{"compound": "BiSr2F2", "space_group": "I4/mmm", "system": "(1 0 1)-oriented surface, film thickness 3.9 Å", "method": "HSE06", "DOS near EF (about ±0.2 eV) [states/eV per atom]": 0.350}
{"compound": "Fe2PdAl2B2", "space_group": "Cmmm", "system": "(100) surface, 4.3 Å film", "method": "PBEsol", "DOS near EF (about ±0.2 eV) [states/eV per atom]": 0.678, "spin polarization P close to the Fermi level [%]": -23.86, "largest on-site spin moment [μ_B]": 1.211}
{"compound": "La5SiTe4", "space_group": "I4/m", "system": "(0 0 1)-oriented surface, film thickness 12.7 Å", "method": "r²SCAN", "DOS near EF (about ±0.2 eV) [states/eV per atom]": 0.518}
{"compound": "Au3Co2Ti3", "space_group": "P-62m", "system": "(10-10)-oriented surface, film thickness 11.8 Å", "method": "vdW-DF3-opt2", "DOS near EF (about ±0.2 eV) [states/eV per atom]": 0.983}
{"compound": "IrTaTi2", "space_group": "P4/mmm", "system": "(1 1 0)-oriented surface, film thickness 8.7 Å", "method": "PBEsol", "DOS near EF (about ±0.2 eV) [states/eV per atom]": 0.958}
{"compound": "Sn2Ir2Ba", "space_group": "P4/nmm", "system": "(1 0 0)-oriented surface, film thickness 9.1 Å", "method": "PBEsol", "DOS near EF (about ±0.2 eV) [states/eV per atom]": 0.601}
{"compound": "NbTiSb", "space_group": "I4mm", "method": "PBEsol", "DOS near EF (about ±0.2 eV) [states/eV per atom]": 0.619, "average electron speed at the Fermi level [10⁵ m/s]": 3.711, "Voigt–Reuss–Hill shear modulus [GPa]": 83.42, "Hill-averaged Young's modulus [GPa]": 211.5, "elastic constant C11 [GPa]": 232.9, "elastic constant C12 [GPa]": 111.7}
{"compound": "PdRuTi4", "space_group": "P4/mmm", "system": "(1 1 0)-oriented surface, film thickness 8.6 Å", "method": "PBEsol", "DOS near EF (about ±0.2 eV) [states/eV per atom]": 1.162}
{"compound": "Mo5V6Ti", "space_group": "Cmmm", "system": "(0 1 0)-oriented surface, film thickness 12.9 Å", "method": "vdW-DF3-opt2", "DOS near EF (about ±0.2 eV) [states/eV per atom]": 1.153}
{"compound": "Hf2TiNbN4", "space_group": "R3m", "system": "(11-20) surface, 4.7 Å film", "method": "HSE06", "DOS near EF (about ±0.2 eV) [states/eV per atom]": 0.213}
{"compound": "Ti3Ta2C5", "space_group": "Immm", "method": "MS0", "DOS near EF (about ±0.2 eV) [states/eV per atom]": 0.263}
{"compound": "β-TcCl3", "system": "2D form, N = 3 layers", "method": "rVV10", "DOS near EF (about ±0.2 eV) [states/eV per atom]": 1.166}
{"compound": "BaSrPdAl", "space_group": "R3m", "system": "(11-20) surface, 4.4 Å film", "method": "r²SCAN", "remark": "doubtful", "DOS near EF (about ±0.2 eV) [states/eV per atom]": 0.777}
{"compound": "SnNiPdTi", "space_group": "F-43m", "system": "(1 1 0)-oriented surface, film thickness 11.0 Å", "method": "r²SCAN+rVV10", "DOS near EF (about ±0.2 eV) [states/eV per atom]": 0.836}
{"compound": "WV", "space_group": "Cmmm", "method": "WC", "DOS near EF (about ±0.2 eV) [states/eV per atom]": 0.893, "average electron speed at the Fermi level [10⁵ m/s]": 5.037}
{"compound": "AlAu4Pd", "space_group": "Amm2", "system": "(0 1 0)-oriented surface, film thickness 8.0 Å", "method": "r²SCAN", "DOS near EF (about ±0.2 eV) [states/eV per atom]": 0.401}
{"compound": "CaSrSi4", "space_group": "I-4m2", "system": "(1 0 0)-oriented surface, film thickness 10.8 Å", "method": "optB86b-vdW", "remark": "doubtful", "DOS near EF (about ±0.2 eV) [states/eV per atom]": 0.404}
{"compound": "MoVN2", "space_group": "P-6m2", "system": "(11-20)-oriented surface, film thickness 5.6 Å", "method": "r²SCAN+D3(BJ)-ATM", "DOS near EF (about ±0.2 eV) [states/eV per atom]": 0.662}
{"compound": "CuZr4Sc", "space_group": "P4/mmm", "system": "(1 1 0)-oriented surface, film thickness 8.9 Å", "method": "PBEsol", "DOS near EF (about ±0.2 eV) [states/eV per atom]": 1.445}
{"compound": "Sn2ZnHf6", "system": "thin film exposing the (10-10) face, approximately 13 Å thick, indexed in the unit cell of the ordered structure", "method": "r²SCAN", "remark": "doubtful: the average over energy may be far from the value at the Fermi level itself, and can even change the other way", "DOS near EF (about ±0.2 eV) [states/eV per atom]": 0.922}
{"compound": "PtNbS2Se2", "space_group": "Pm", "system": "2D form, N = 2 layers", "method": "TASK", "DOS near EF (about ±0.2 eV) [states/eV per atom]": 0.518}
{"compound": "Ca4Sr2Ba", "space_group": "P3m1", "system": "(11-20)-oriented surface, film thickness 8.0 Å", "method": "r²SCAN", "remark": "doubtful", "DOS near EF (about ±0.2 eV) [states/eV per atom]": 1.354}
{"compound": "AlNiCa", "space_group": "Pbcm", "system": "(0 1 0)-oriented surface, film thickness 7.5 Å", "method": "LDA", "DOS near EF (about ±0.2 eV) [states/eV per atom]": 0.446}
{"compound": "SnGe7C2", "space_group": "I-4m2", "system": "(1 0 0)-oriented surface, film thickness 7.4 Å", "method": "PBEsol", "remark": "doubtful: a label or description may not fit the structure that was computed", "DOS near EF (about ±0.2 eV) [states/eV per atom]": 0.254}